When cubic HfTiMoNi in F-43m is calculated with r2SCAN meta-GGA, the unscreened plasma energy of the conduction electrons is 3.36 eV, the first (lowest) plasmon energy is 14.67 eV, the plasmonic quality factor −ε_1/ε_2 at 633 nm is 0.17, the solar absorptance at zero transmittance is 37 %, the T_vis of a 10 nm film is 22 % and the average interband dielectric loss factor ε″ over the 800–2500 nm band is 62.
When orthorhombic Ba12SrAg5 in Immm is calculated with r2SCAN meta-GGA, the total magnetic moment per atom is 0.07 Bohr magnetons per atom.
We ran r2SCAN+SOC on tetragonal Co11Ni4 in P4_2/mnm and found that its MCA constant is -0.68 MJ/m³, its E_MCA is -0.046 meV per magnetic atom and its spin-only saturation magnetization μ₀M_s is 1.66 T.
When cubic La3Cu3Bi4 in I-43d is calculated with r2SCAN+rVV10, the electron effective mass is 0.30 m0.
When orthorhombic Ca2Co2GeN in Immm is calculated with r2SCAN meta-GGA (remark: metallic, and in good metals electrons carry most of the heat), the bulk modulus divided by modulus of rigidity is 2.04, the longitudinal sound velocity v_L is 5.53 km s⁻¹, the transverse elastic wave velocity v_t is 3.01 km s⁻¹, the average sound speed v_avg is 3.36 km s⁻¹, the Debye temperature θ_D is 387 K and the glass limit of κ_lat is 0.96 W/m·K.
When triclinic Sc2SiO4(CO3) in P-1 is calculated with r2SCAN shifted to the HSE06 gap, the long-wavelength refractive index is 1.85, the optical permittivity ε_opt is 3.43, the index of refraction at 589 nm is 1.88, the birefringence Δn at long wavelengths is 0.093, the optical birefringence at 589 nm is 0.098 and the Abbe value is 49.
When hexagonal Rb3K3Se4S2 in P-62m is calculated with r2SCAN+rVV10, the S 3p orbital occupancy per atom is 4.8 and the mean energy of the filled sulfur 3p states measured from the valence band edge is -2.07 eV.
We ran r2SCAN meta-GGA on Rh5IrPt4 in P4/mmm and found that its total magnetic moment per atom is 0.15 Bohr magnetons per atom.